Crystal	Symmetry	Case	measured	Theory	Result
Cu$_{3}$N	Pm-3m, no. 221	temperature: 300, doping: 20	-	a constant relaxation time in r2SCAN	constant-relaxation-time thermoelectric power for 10²⁰ electrons/cm³ at 300 K -98 μV K⁻¹; constant-relaxation-time thermoelectric power for 10²⁰ holes/cm³ at 300 K 190 μV K⁻¹
Te$_{4}$Y$_{3}$	Pm-3m, no. 221	-	-	r2SCAN+rVV10	formation enthalpy -1.58 eV/atom
H$_{6}$IrLiRb$_{2}$	Fm-3m, no. 225	-	-	r2SCAN+rVV10	average volume per atom 13.3 Å3/atom
H$_{3}$IS	P6$_{3}$mc, no. 186	-	-	HSE	computed minimum direct band gap 5.20 eV
Ag$_{2}$AsS$_{4}$Tm	C2, no. 5	-	-	r2SCAN+rVV10	formation enthalpy -0.83 eV/atom
LiSeTeZr	P3m1, no. 156	-	-	HSE	formation enthalpy -1.29 eV/atom
BeN$_{2}$Th	I-42d, no. 122	-	BeN2Th (hexagonal): density 9.464 g/cm³ (X-ray density)	r2SCAN+rVV10	D$_{calc}$ 9.39 g/cc; energy relative to competing phases 442 meV/atom; cohesive energy of the solid 6.17 eV/atom
Li3BN2	P42/mnm	-	-	r²SCAN	computed band-gap energy 4.02 eV